Relaxed structures from a DFT study of N on Te's site beside N on Te's site in the same plane in free-standing monolayer 2H-MoTe2

They can include metastable forms and reference structures, such as a clean host or a free molecule. Learned potentials proposed many of the starting structures, and made any amorphous part.

A slab (Mo36N2Te70, charge +2), relaxed in r2SCAN+rVV10:
108
Lattice="21.2375 0 0 -10.6187 18.3922 0 0 0 20" pbc="T T F"
Te 0.008 2.028 7.915
Te -1.775 5.12 7.912
Te 17.715 2.053 8.346
Te 3.557 2.047 8.373
Te 14.15 2.033 8.444
Te 1.759 5.101 8.368
Te 5.31 5.11 8.425
Te 15.93 5.102 8.396
Te -3.546 8.162 8.406
Te 0.012 8.187 8.375
Te 3.541 8.172 8.423
Te 14.145 8.172 8.447
Te -1.772 11.256 8.421
Te -8.862 17.371 8.415
Te -5.298 17.362 8.424
Te 5.297 17.367 8.444
Te 8.844 17.373 8.404
Te 7.096 2.04 8.456
Te 10.619 2.046 8.488
Te 8.843 5.115 8.496
Te 12.384 5.106 8.474
Te 7.079 8.174 8.489
Te 10.613 8.171 8.49
Te -5.314 11.244 8.455
Te 5.313 11.232 8.498
Te 8.844 11.236 8.491
Te 12.381 11.236 8.488
Te 1.776 11.258 8.452
Te -7.077 14.298 8.454
Te -3.54 14.307 8.471
Te 0.004 14.307 8.479
Te 3.543 14.305 8.489
Te 7.073 14.302 8.471
Te 10.611 14.297 8.451
Te -1.767 17.373 8.478
Te 1.765 17.369 8.48
Mo -1.565 3.184 9.93
Mo 1.545 2.942 10.034
Mo -0.223 5.992 10.036
Mo -0.035 0.263 10.085
Mo -3.332 5.97 10.075
Mo 3.532 0.024 10.182
Mo 17.723 0.057 10.184
Mo 5.295 3.083 10.215
Mo 15.991 3.062 10.182
Mo 3.52 6.119 10.208
Mo 14.196 6.123 10.237
Mo -1.757 9.179 10.179
Mo 1.781 9.181 10.213
Mo 15.925 9.173 10.224
Mo 12.373 15.331 10.229
Mo 8.856 15.353 10.242
Mo 7.053 0.002 10.256
Mo 10.621 0.002 10.281
Mo 14.175 0.008 10.259
Mo 8.836 3.066 10.279
Mo 12.412 3.07 10.269
Mo 7.034 6.127 10.274
Mo 10.629 6.132 10.286
Mo 5.281 9.158 10.274
Mo 8.847 9.195 10.293
Mo 12.395 9.182 10.277
Mo -3.533 12.242 10.25
Mo -0.011 12.235 10.254
Mo 3.533 12.248 10.278
Mo -7.074 12.266 10.266
Mo 7.086 12.273 10.287
Mo 10.609 12.275 10.279
Mo -5.327 15.342 10.252
Mo -1.772 15.326 10.27
Mo 1.773 15.33 10.281
Mo 5.328 15.345 10.27
N -0.07 2.113 10.776
N -1.742 5.011 10.775
Te 3.38 2.089 11.923
Te 17.948 2.189 11.861
Te 1.569 4.992 11.87
Te -3.477 8.034 11.92
Te -0.041 8.017 11.917
Te -8.935 17.492 11.923
Te 7.031 2.046 12.05
Te 14.235 2.065 12.034
Te 16.081 5.096 11.954
Te -5.294 11.209 12.044
Te -1.776 11.179 12.035
Te -3.555 14.297 12.046
Te -5.363 17.397 12.037
Te 5.365 17.426 12.036
Te 8.91 17.504 11.955
Te 10.628 2.052 12.07
Te 5.24 5.088 12.05
Te 8.83 5.111 12.069
Te 12.434 5.109 12.063
Te 3.485 8.124 12.051
Te 7.058 8.163 12.079
Te 10.628 8.171 12.087
Te 14.194 8.155 12.052
Te 1.747 11.198 12.051
Te 5.302 11.222 12.068
Te 8.851 11.248 12.088
Te 12.396 11.243 12.065
Te -7.095 14.33 12.05
Te -0.006 14.284 12.06
Te 3.552 14.309 12.069
Te 7.098 14.342 12.069
Te 10.621 14.345 12.056
Te -1.79 17.375 12.062
Te 1.788 17.382 12.071

A slab (Mo36N2Te70, charge +2, net moment 2 μB), relaxed in r2SCAN+rVV10:
108
Lattice="21.2375 0 0 -10.6187 18.3922 0 0 0 20" pbc="T T F"
Te 0.01 2.035 7.919
Te -1.772 5.122 7.918
Te 14.156 2.036 8.432
Te 3.554 2.053 8.372
Te 17.72 2.057 8.365
Te 1.754 5.1 8.357
Te 5.307 5.118 8.436
Te 15.938 5.105 8.394
Te -3.539 8.151 8.411
Te 0.014 8.183 8.373
Te 3.546 8.168 8.436
Te 14.155 8.171 8.441
Te -1.765 11.25 8.421
Te 10.613 14.304 8.443
Te -8.869 17.383 8.417
Te -5.3 17.371 8.42
Te 5.3 17.373 8.435
Te 8.852 17.382 8.398
Te 7.09 2.044 8.456
Te 10.622 2.052 8.482
Te 8.847 5.115 8.492
Te 12.392 5.106 8.474
Te 7.08 8.174 8.485
Te 10.617 8.175 8.488
Te -5.309 11.242 8.456
Te 1.777 11.249 8.452
Te 5.313 11.235 8.495
Te 8.849 11.239 8.487
Te 12.385 11.237 8.48
Te -7.075 14.305 8.454
Te -3.539 14.306 8.467
Te 0.005 14.308 8.477
Te 3.549 14.305 8.482
Te 7.078 14.307 8.471
Te -1.764 17.375 8.475
Te 1.77 17.371 8.479
Mo -1.552 3.193 9.947
Mo 1.546 2.949 10.031
Mo -0.213 5.994 10.032
Mo -0.041 0.284 10.086
Mo -3.319 5.957 10.08
Mo 3.532 0.027 10.182
Mo 17.725 0.039 10.186
Mo 5.293 3.086 10.218
Mo 15.974 3.07 10.185
Mo 3.495 6.105 10.21
Mo 14.202 6.132 10.235
Mo -1.755 9.176 10.181
Mo 1.779 9.174 10.218
Mo 15.929 9.171 10.224
Mo -3.525 12.242 10.249
Mo 12.37 15.333 10.226
Mo -5.32 15.352 10.249
Mo 8.867 15.361 10.237
Mo 7.055 0 10.253
Mo 10.623 0.01 10.276
Mo 14.182 0.017 10.253
Mo 8.838 3.065 10.276
Mo 12.422 3.061 10.265
Mo 7.049 6.129 10.275
Mo 10.632 6.134 10.283
Mo 5.294 9.168 10.275
Mo 8.846 9.196 10.29
Mo 12.407 9.184 10.273
Mo -0.006 12.238 10.253
Mo -7.077 12.266 10.262
Mo 3.529 12.254 10.277
Mo 7.091 12.273 10.283
Mo 10.619 12.283 10.273
Mo -1.776 15.327 10.267
Mo 1.782 15.326 10.276
Mo 5.326 15.356 10.265
N -0.076 2.13 10.802
N -1.733 5.003 10.799
Te 3.377 2.096 11.926
Te 17.936 2.183 11.85
Te 1.545 4.979 11.887
Te -3.472 8.025 11.924
Te -0.038 8.01 11.923
Te -8.943 17.502 11.923
Te 7.031 2.048 12.049
Te 14.235 2.065 12.04
Te 5.239 5.094 12.045
Te 16.087 5.098 11.965
Te 3.491 8.121 12.045
Te -5.291 11.209 12.041
Te -1.767 11.177 12.035
Te -7.093 14.336 12.044
Te -3.554 14.297 12.046
Te -5.363 17.405 12.038
Te 5.364 17.427 12.039
Te 8.917 17.513 11.966
Te 10.632 2.056 12.067
Te 8.839 5.11 12.07
Te 12.441 5.108 12.055
Te 7.063 8.164 12.082
Te 10.633 8.175 12.08
Te 14.201 8.155 12.055
Te 1.75 11.195 12.052
Te 5.304 11.23 12.067
Te 12.398 11.244 12.063
Te 8.857 11.252 12.082
Te -0.003 14.288 12.056
Te 3.558 14.311 12.068
Te 7.103 14.349 12.06
Te 10.622 14.35 12.055
Te -1.785 17.378 12.058
Te 1.792 17.383 12.061

A slab (Mo36N2Te70), relaxed in r2SCAN+rVV10:
108
Lattice="21.2375 0 0 -10.6187 18.3922 0 0 0 20" pbc="T T F"
Te 0.01 2.037 7.921
Te -1.77 5.122 7.919
Te 1.752 5.099 8.326
Te 0.012 8.179 8.348
Te 14.155 2.037 8.445
Te 3.549 2.052 8.351
Te 17.726 2.06 8.39
Te 5.3 5.116 8.444
Te 15.945 5.104 8.404
Te -3.542 8.139 8.422
Te 3.541 8.163 8.444
Te 14.146 8.169 8.443
Te -5.313 11.237 8.45
Te -1.769 11.248 8.421
Te 10.608 14.299 8.444
Te -8.882 17.387 8.425
Te -5.303 17.369 8.422
Te 5.302 17.371 8.444
Te 8.854 17.388 8.406
Te 7.084 2.046 8.462
Te 10.62 2.05 8.488
Te 8.844 5.112 8.492
Te 12.393 5.108 8.487
Te 7.076 8.173 8.491
Te 10.61 8.17 8.493
Te 1.774 11.243 8.46
Te 5.31 11.234 8.491
Te 8.84 11.235 8.493
Te 12.383 11.237 8.491
Te -7.084 14.305 8.451
Te -3.541 14.305 8.473
Te 0.005 14.308 8.472
Te 3.546 14.304 8.488
Te 7.081 14.31 8.488
Te -1.766 17.374 8.473
Te 1.771 17.372 8.488
Mo 1.562 2.963 10.006
Mo -1.534 3.202 9.968
Mo -0.193 6.004 10.004
Mo -0.048 0.304 10.089
Mo -3.301 5.939 10.086
Mo 3.53 0.039 10.174
Mo 17.724 0.031 10.196
Mo 5.265 3.074 10.211
Mo 15.968 3.073 10.196
Mo 3.467 6.089 10.198
Mo 14.21 6.139 10.239
Mo -1.741 9.169 10.171
Mo 1.754 9.154 10.209
Mo 15.915 9.173 10.223
Mo -3.535 12.233 10.244
Mo -0.014 12.246 10.248
Mo -5.332 15.347 10.245
Mo 12.361 15.327 10.224
Mo 8.881 15.367 10.24
Mo -3.561 18.389 10.25
Mo 10.616 0.006 10.277
Mo 14.186 0.016 10.26
Mo 8.839 3.067 10.277
Mo 12.417 3.059 10.271
Mo 7.051 6.124 10.274
Mo 10.621 6.129 10.286
Mo 5.289 9.176 10.273
Mo 8.845 9.194 10.292
Mo 12.397 9.179 10.274
Mo -7.067 12.269 10.26
Mo 3.536 12.252 10.275
Mo 7.078 12.265 10.286
Mo 10.608 12.279 10.274
Mo -1.767 15.329 10.264
Mo 1.773 15.322 10.276
Mo 5.319 15.356 10.271
N -0.082 2.141 10.822
N -1.728 4.993 10.821
Te 3.358 2.099 11.922
Te 17.934 2.18 11.852
Te 1.515 4.963 11.881
Te -3.47 8.023 11.908
Te -0.043 7.991 11.921
Te -8.946 17.507 11.91
Te 7.017 2.049 12.035
Te 14.229 2.065 12.044
Te 5.22 5.088 12.024
Te 16.094 5.1 11.973
Te 3.476 8.109 12.023
Te -5.292 11.206 12.041
Te -1.769 11.17 12.022
Te 1.743 11.183 12.034
Te -7.1 14.337 12.041
Te -3.557 14.295 12.031
Te -5.37 17.406 12.025
Te 5.363 17.422 12.045
Te 8.923 17.519 11.974
Te 10.625 2.053 12.066
Te 8.83 5.106 12.072
Te 12.442 5.112 12.051
Te 7.054 8.161 12.075
Te 10.626 8.171 12.081
Te 14.196 8.158 12.053
Te 5.297 11.225 12.072
Te 8.849 11.249 12.08
Te 12.398 11.245 12.053
Te -0.007 14.284 12.056
Te 3.55 14.306 12.065
Te 7.108 14.35 12.051
Te 10.622 14.346 12.055
Te -1.791 17.375 12.056
Te 1.787 17.381 12.057

A slab (Mo36N2Te70, net moment 2 μB), relaxed in r2SCAN+rVV10:
108
Lattice="21.2375 0 0 -10.6187 18.3922 0 0 0 20" pbc="T T F"
Te -0.004 2.039 7.918
Te -1.776 5.107 7.916
Te 17.714 2.052 8.322
Te 14.155 2.04 8.425
Te 3.527 2.067 8.403
Te 1.746 5.095 8.406
Te 5.306 5.115 8.445
Te 15.928 5.114 8.37
Te -3.542 8.152 8.391
Te 0.014 8.152 8.401
Te 3.544 8.168 8.447
Te 14.146 8.174 8.437
Te -1.768 11.24 8.426
Te 10.612 14.296 8.441
Te -8.871 17.381 8.399
Te -5.31 17.373 8.429
Te 5.305 17.371 8.426
Te 8.854 17.369 8.376
Te 7.082 2.046 8.462
Te 10.617 2.048 8.48
Te 8.84 5.113 8.499
Te 12.386 5.109 8.466
Te 7.077 8.174 8.494
Te 10.611 8.172 8.489
Te -5.31 11.238 8.452
Te 1.774 11.243 8.458
Te 5.309 11.232 8.499
Te 8.843 11.236 8.491
Te 12.384 11.239 8.479
Te -7.082 14.307 8.454
Te -3.541 14.306 8.464
Te 0.002 14.302 8.476
Te 3.544 14.303 8.481
Te 7.078 14.305 8.469
Te -1.773 17.375 8.477
Te 1.767 17.37 8.472
Mo -1.596 3.167 9.912
Mo -3.346 5.966 10.05
Mo -0.048 0.255 10.057
Mo 1.483 2.92 10.071
Mo -0.273 5.954 10.071
Mo 3.515 0.019 10.186
Mo 14.183 0.015 10.239
Mo 17.736 0.047 10.16
Mo 5.299 3.09 10.232
Mo 15.987 3.076 10.157
Mo 3.531 6.123 10.233
Mo 14.198 6.132 10.221
Mo -1.768 9.166 10.181
Mo 1.785 9.179 10.23
Mo 15.928 9.162 10.214
Mo -3.532 12.243 10.243
Mo -5.322 15.343 10.246
Mo 12.36 15.342 10.219
Mo 8.869 15.361 10.226
Mo 7.05 0.005 10.255
Mo 10.621 0.005 10.27
Mo 8.839 3.06 10.277
Mo 12.417 3.066 10.254
Mo 7.046 6.131 10.283
Mo 10.63 6.13 10.28
Mo 5.294 9.17 10.283
Mo 8.846 9.194 10.291
Mo 12.397 9.186 10.267
Mo -0.009 12.234 10.252
Mo -7.073 12.265 10.256
Mo 3.529 12.255 10.276
Mo 7.083 12.273 10.282
Mo 10.614 12.275 10.269
Mo -1.776 15.324 10.263
Mo 1.775 15.328 10.269
Mo 5.324 15.353 10.256
N -0.098 2.118 10.829
N -1.757 4.992 10.826
Te 3.368 2.091 11.929
Te 17.941 2.186 11.862
Te 1.56 4.99 11.894
Te 16.091 5.095 11.942
Te -3.482 8.011 11.922
Te -0.046 8.005 11.924
Te -8.962 17.503 11.926
Te 8.916 17.519 11.946
Te 14.251 2.072 12.011
Te 12.447 5.108 12.045
Te 14.197 8.152 12.038
Te -5.293 11.2 12.029
Te -1.777 11.171 12.025
Te -7.104 14.337 12.033
Te -3.556 14.295 12.039
Te -0.005 14.287 12.049
Te 10.618 14.349 12.043
Te 7.106 14.357 12.048
Te -5.372 17.399 12.029
Te 1.797 17.386 12.049
Te 5.379 17.438 12.013
Te 7.035 2.044 12.053
Te 10.639 2.052 12.058
Te 5.252 5.091 12.064
Te 8.842 5.106 12.067
Te 3.494 8.133 12.061
Te 7.067 8.168 12.084
Te 10.634 8.171 12.075
Te 1.748 11.203 12.053
Te 5.303 11.236 12.068
Te 12.399 11.245 12.055
Te 8.853 11.254 12.076
Te 3.556 14.319 12.058
Te -1.787 17.375 12.051

A slab (Mo36N2Te70, charge +1, net moment 1 μB), relaxed in r2SCAN+rVV10:
108
Lattice="21.2375 0 0 -10.6187 18.3922 0 0 0 20" pbc="T T F"
Te 0.008 2.034 7.922
Te -1.774 5.121 7.921
Te 14.151 2.036 8.435
Te 3.549 2.054 8.376
Te 17.72 2.057 8.367
Te 1.748 5.096 8.372
Te 5.305 5.114 8.439
Te 15.935 5.104 8.39
Te -3.541 8.153 8.411
Te 0.013 8.177 8.378
Te 3.542 8.167 8.442
Te 14.148 8.172 8.442
Te -1.769 11.248 8.424
Te 10.612 14.299 8.442
Te -8.868 17.38 8.412
Te -5.301 17.367 8.423
Te 5.299 17.368 8.435
Te 8.848 17.379 8.391
Te 7.088 2.044 8.457
Te 10.618 2.049 8.481
Te 8.842 5.115 8.493
Te 12.389 5.108 8.474
Te 7.079 8.174 8.486
Te 10.613 8.173 8.486
Te -5.311 11.241 8.451
Te 1.775 11.248 8.456
Te 5.311 11.232 8.493
Te 8.844 11.236 8.486
Te 12.385 11.238 8.482
Te -7.079 14.303 8.451
Te -3.54 14.305 8.468
Te 0.004 14.305 8.474
Te 3.545 14.302 8.482
Te 7.079 14.306 8.474
Te -1.768 17.374 8.474
Te 1.767 17.369 8.478
Mo 1.538 2.941 10.04
Mo -1.552 3.191 9.952
Mo -0.226 5.991 10.042
Mo -0.044 0.27 10.076
Mo -3.328 5.959 10.075
Mo 3.529 0.028 10.181
Mo 17.725 0.038 10.181
Mo 5.288 3.081 10.219
Mo 15.975 3.071 10.181
Mo 3.498 6.104 10.215
Mo 14.205 6.13 10.231
Mo -1.753 9.173 10.181
Mo 1.773 9.174 10.22
Mo 15.924 9.171 10.221
Mo -3.533 12.239 10.246
Mo -5.326 15.344 10.246
Mo 12.366 15.336 10.221
Mo 8.871 15.368 10.232
Mo 7.054 0.002 10.252
Mo 10.619 0.006 10.273
Mo 14.182 0.013 10.25
Mo 8.838 3.065 10.274
Mo 12.415 3.065 10.262
Mo 7.045 6.131 10.275
Mo 10.627 6.133 10.281
Mo 5.293 9.168 10.276
Mo 8.846 9.195 10.288
Mo 12.398 9.183 10.269
Mo -0.01 12.238 10.252
Mo -7.071 12.266 10.259
Mo 3.534 12.252 10.275
Mo 7.084 12.268 10.281
Mo 10.612 12.277 10.27
Mo -1.772 15.326 10.264
Mo 1.775 15.324 10.273
Mo 5.322 15.351 10.263
N -0.079 2.123 10.805
N -1.741 5.003 10.805
Te 17.932 2.179 11.849
Te 3.377 2.09 11.927
Te 1.547 4.979 11.89
Te -3.476 8.026 11.919
Te -0.042 8.011 11.927
Te -8.945 17.5 11.918
Te 7.031 2.046 12.046
Te 14.231 2.064 12.032
Te 5.241 5.09 12.046
Te 12.44 5.11 12.05
Te 16.084 5.096 11.961
Te 3.489 8.123 12.044
Te 14.195 8.156 12.047
Te -5.294 11.207 12.039
Te -1.773 11.177 12.03
Te 1.748 11.198 12.048
Te -7.099 14.335 12.039
Te -3.555 14.296 12.039
Te 10.621 14.347 12.047
Te -5.365 17.399 12.03
Te 5.364 17.424 12.032
Te 8.915 17.513 11.962
Te 10.63 2.053 12.063
Te 8.836 5.109 12.066
Te 7.063 8.165 12.079
Te 10.63 8.173 12.078
Te 5.303 11.229 12.067
Te 12.397 11.245 12.056
Te 8.853 11.25 12.078
Te -0.005 14.287 12.054
Te 3.553 14.31 12.063
Te 7.106 14.349 12.05
Te -1.788 17.375 12.055
Te 1.789 17.382 12.056

A slab (Mo36N2Te70, charge +1, net moment 3 μB), relaxed in r2SCAN+rVV10:
108
Lattice="21.2375 0 0 -10.6187 18.3922 0 0 0 20" pbc="T T F"
Te -0.003 2.041 7.918
Te -1.775 5.109 7.918
Te 17.711 2.052 8.319
Te 14.158 2.038 8.423
Te 3.529 2.069 8.408
Te 1.746 5.096 8.414
Te 5.311 5.118 8.44
Te 15.929 5.113 8.375
Te -3.541 8.149 8.395
Te 0.016 8.153 8.41
Te 3.547 8.17 8.442
Te 14.153 8.175 8.436
Te -1.765 11.236 8.427
Te 10.616 14.301 8.437
Te -8.871 17.383 8.395
Te -5.31 17.377 8.426
Te 5.305 17.374 8.424
Te 8.853 17.37 8.375
Te 7.086 2.046 8.458
Te 10.621 2.05 8.48
Te 8.847 5.114 8.497
Te 12.389 5.108 8.464
Te 7.08 8.175 8.494
Te 10.618 8.175 8.488
Te -5.307 11.239 8.455
Te 1.775 11.244 8.457
Te 5.312 11.236 8.498
Te 8.849 11.239 8.488
Te 12.386 11.239 8.476
Te -7.079 14.308 8.454
Te -3.541 14.304 8.463
Te 0.001 14.303 8.477
Te 3.546 14.304 8.48
Te 7.079 14.306 8.464
Te -1.77 17.373 8.476
Te 1.767 17.369 8.469
Mo -1.601 3.164 9.91
Mo -0.046 0.26 10.057
Mo 1.476 2.915 10.077
Mo -3.34 5.963 10.057
Mo -0.277 5.951 10.079
Mo 3.513 0.015 10.187
Mo 14.18 0.013 10.239
Mo 17.735 0.048 10.16
Mo 5.311 3.095 10.233
Mo 15.987 3.074 10.16
Mo 3.542 6.13 10.234
Mo 14.195 6.134 10.224
Mo -1.773 9.166 10.188
Mo 1.795 9.184 10.234
Mo 15.931 9.165 10.219
Mo -3.525 12.243 10.247
Mo -5.319 15.349 10.246
Mo 12.364 15.345 10.219
Mo 8.869 15.358 10.225
Mo 7.053 0.005 10.254
Mo 10.623 0.006 10.27
Mo 8.839 3.061 10.277
Mo 12.423 3.065 10.255
Mo 7.052 6.128 10.282
Mo 10.637 6.133 10.28
Mo 5.294 9.174 10.282
Mo 8.85 9.198 10.29
Mo 12.407 9.188 10.268
Mo -0.008 12.235 10.255
Mo -7.076 12.264 10.257
Mo 3.529 12.256 10.277
Mo 7.09 12.277 10.281
Mo 10.621 12.282 10.269
Mo -1.781 15.322 10.264
Mo 1.778 15.328 10.27
Mo 5.327 15.358 10.255
N -0.1 2.117 10.836
N -1.756 4.989 10.836
Te 3.375 2.095 11.928
Te 17.941 2.185 11.865
Te 1.566 4.991 11.892
Te 16.09 5.093 11.946
Te -3.483 8.007 11.931
Te -0.039 8.008 11.927
Te -8.965 17.504 11.929
Te 8.916 17.521 11.946
Te 14.253 2.069 12.016
Te 12.449 5.106 12.05
Te 14.201 8.152 12.045
Te -5.292 11.204 12.034
Te -1.773 11.171 12.033
Te -7.101 14.339 12.034
Te -3.558 14.295 12.044
Te 10.62 14.354 12.045
Te -5.37 17.403 12.032
Te 5.378 17.441 12.016
Te 7.041 2.044 12.058
Te 10.641 2.054 12.059
Te 5.259 5.094 12.069
Te 8.849 5.108 12.069
Te 3.502 8.136 12.068
Te 7.071 8.169 12.082
Te 10.638 8.175 12.076
Te 1.75 11.207 12.06
Te 5.307 11.24 12.069
Te 12.399 11.246 12.059
Te 8.859 11.257 12.077
Te -0.004 14.289 12.051
Te 3.56 14.321 12.06
Te 7.106 14.359 12.051
Te -1.785 17.375 12.052
Te 1.797 17.386 12.053

A slab (Mo36N2Te70, charge +1, net moment 1 μB), relaxed in HSE06:
108
Lattice="21.0747 0 0 -10.5374 18.2512 0 0 0 20" pbc="T T F"
Te 0.007 2.019 7.94
Te -1.76 5.081 7.941
Te 3.52 2.04 8.389
Te 14.037 2.018 8.426
Te 17.58 2.039 8.376
Te 1.727 5.053 8.39
Te 5.268 5.078 8.436
Te 15.812 5.064 8.38
Te -3.51 8.09 8.413
Te 0.014 8.113 8.387
Te 3.518 8.108 8.432
Te 14.043 8.112 8.434
Te -5.267 11.154 8.447
Te -1.754 11.162 8.421
Te -7.024 14.196 8.447
Te 10.534 14.189 8.433
Te -8.798 17.249 8.41
Te -5.26 17.235 8.421
Te 5.253 17.232 8.426
Te 8.778 17.246 8.378
Te 7.037 2.029 8.451
Te 10.537 2.033 8.473
Te 8.777 5.077 8.487
Te 12.299 5.072 8.471
Te 7.029 8.114 8.477
Te 10.535 8.112 8.477
Te 5.272 11.146 8.487
Te 1.762 11.162 8.452
Te 8.779 11.151 8.476
Te 12.293 11.153 8.476
Te -3.512 14.196 8.464
Te 0.003 14.194 8.47
Te 3.516 14.192 8.473
Te 7.029 14.199 8.47
Te -1.757 17.241 8.47
Te 1.751 17.234 8.473
Mo -1.538 3.168 9.956
Mo -0.05 0.257 10.064
Mo 1.512 2.905 10.054
Mo -3.314 5.909 10.067
Mo -0.237 5.944 10.051
Mo 3.505 0.022 10.176
Mo 6.999 0.005 10.242
Mo 14.072 0.013 10.236
Mo 17.585 0.025 10.17
Mo 12.319 3.038 10.248
Mo 15.838 3.05 10.171
Mo 5.264 3.065 10.213
Mo 3.48 6.07 10.21
Mo 14.108 6.088 10.218
Mo -1.739 9.108 10.177
Mo 1.773 9.105 10.213
Mo 15.8 9.1 10.21
Mo -3.503 12.145 10.236
Mo -0.01 12.144 10.242
Mo -7.013 12.174 10.246
Mo -5.283 15.228 10.236
Mo 5.277 15.233 10.248
Mo 12.268 15.218 10.209
Mo 8.813 15.257 10.217
Mo 10.536 0.008 10.26
Mo 8.773 3.041 10.262
Mo 6.994 6.091 10.262
Mo 10.548 6.089 10.266
Mo 5.258 9.095 10.262
Mo 8.782 9.127 10.272
Mo 12.305 9.112 10.255
Mo 3.507 12.162 10.261
Mo 7.035 12.174 10.265
Mo 10.531 12.184 10.254
Mo -1.757 15.209 10.253
Mo 1.762 15.204 10.259
N -0.082 2.103 10.81
N -1.732 4.959 10.809
Te 17.773 2.15 11.825
Te 3.365 2.072 11.914
Te 1.548 4.951 11.882
Te -3.452 7.965 11.902
Te -0.036 7.961 11.915
Te -8.879 17.362 11.903
Te 8.844 17.377 11.95
Te 6.986 2.031 12.032
Te 10.55 2.037 12.044
Te 14.113 2.045 12.014
Te 5.211 5.058 12.032
Te 8.773 5.072 12.044
Te 12.35 5.074 12.024
Te 15.957 5.054 11.951
Te 3.472 8.07 12.035
Te 14.086 8.095 12.029
Te -5.253 11.121 12.02
Te -1.759 11.097 12.017
Te 1.739 11.117 12.03
Te 5.266 11.145 12.044
Te 12.304 11.16 12.033
Te -7.046 14.226 12.019
Te -3.527 14.187 12.021
Te -0.004 14.178 12.036
Te 3.527 14.201 12.044
Te 7.056 14.242 12.024
Te 10.541 14.235 12.028
Te -1.774 17.243 12.035
Te 1.774 17.247 12.033
Te -5.32 17.264 12.017
Te 5.316 17.284 12.014
Te 7.016 8.107 12.06
Te 10.551 8.112 12.057
Te 8.788 11.166 12.057

A slab (Mo36N2Te70, net moment 2 μB), relaxed in HSE06:
108
Lattice="21.0747 0 0 -10.5374 18.2512 0 0 0 20" pbc="T T F"
Te -0.01 2.019 7.939
Te -1.769 5.066 7.94
Te 17.567 2.031 8.322
Te 14.041 2.021 8.415
Te 3.497 2.054 8.42
Te 1.724 5.051 8.431
Te 5.271 5.078 8.442
Te 15.803 5.073 8.364
Te -3.512 8.088 8.398
Te 0.015 8.086 8.419
Te 3.52 8.11 8.44
Te 14.041 8.115 8.432
Te -1.753 11.152 8.427
Te 10.535 14.187 8.43
Te -8.801 17.249 8.395
Te -5.268 17.241 8.427
Te 5.258 17.234 8.415
Te 8.782 17.232 8.362
Te 7.033 2.03 8.453
Te 10.537 2.032 8.471
Te 8.778 5.075 8.49
Te 12.296 5.072 8.461
Te 7.029 8.114 8.483
Te 10.535 8.112 8.478
Te 5.271 11.148 8.49
Te -5.266 11.151 8.451
Te 1.761 11.158 8.454
Te 8.78 11.152 8.478
Te 12.295 11.155 8.472
Te -7.026 14.2 8.451
Te -3.514 14.195 8.462
Te -0.001 14.19 8.472
Te 3.515 14.193 8.47
Te 7.027 14.196 8.46
Te -1.762 17.24 8.473
Te 1.749 17.234 8.464
Mo -1.598 3.134 9.91
Mo -0.055 0.234 10.043
Mo -3.334 5.916 10.047
Mo 17.594 0.034 10.145
Mo 1.449 2.879 10.09
Mo 15.851 3.052 10.146
Mo -0.291 5.901 10.088
Mo 3.489 0.01 10.182
Mo 6.997 0.008 10.244
Mo 14.071 0.012 10.222
Mo 12.321 3.04 10.238
Mo 5.279 3.07 10.225
Mo 3.516 6.09 10.229
Mo 14.095 6.089 10.209
Mo -1.757 9.101 10.182
Mo 1.786 9.116 10.225
Mo 15.804 9.091 10.207
Mo -3.502 12.149 10.236
Mo -0.008 12.14 10.244
Mo -7.016 12.173 10.245
Mo -5.279 15.228 10.236
Mo 5.281 15.235 10.238
Mo 8.808 15.246 10.208
Mo 12.261 15.227 10.206
Mo 10.539 0.005 10.255
Mo 8.776 3.037 10.262
Mo 7.001 6.09 10.268
Mo 10.552 6.086 10.263
Mo 5.261 9.101 10.267
Mo 8.784 9.128 10.272
Mo 12.304 9.117 10.252
Mo 3.505 12.166 10.261
Mo 7.034 12.178 10.263
Mo 10.535 12.182 10.252
Mo -1.762 15.206 10.252
Mo 1.761 15.208 10.255
N -0.103 2.097 10.833
N -1.747 4.945 10.833
Te 17.781 2.154 11.841
Te 3.36 2.073 11.912
Te 1.565 4.96 11.883
Te 15.959 5.05 11.931
Te -3.46 7.949 11.912
Te -0.037 7.956 11.914
Te -8.897 17.364 11.912
Te 8.841 17.38 11.929
Te 6.994 2.028 12.04
Te 10.56 2.036 12.037
Te 14.133 2.051 11.991
Te 5.227 5.059 12.048
Te 8.782 5.069 12.044
Te 12.354 5.07 12.02
Te 14.085 8.091 12.022
Te -5.252 11.115 12.014
Te -1.762 11.092 12.016
Te 1.741 11.126 12.038
Te 5.268 11.154 12.043
Te 12.304 11.161 12.032
Te -7.051 14.23 12.012
Te -3.528 14.187 12.023
Te -0.004 14.179 12.031
Te 3.53 14.211 12.036
Te 7.055 14.248 12.019
Te 10.536 14.237 12.021
Te -1.772 17.242 12.031
Te -5.326 17.264 12.015
Te 1.781 17.251 12.026
Te 5.331 17.299 11.991
Te 3.482 8.083 12.051
Te 7.022 8.111 12.061
Te 10.555 8.111 12.052
Te 8.789 11.17 12.052
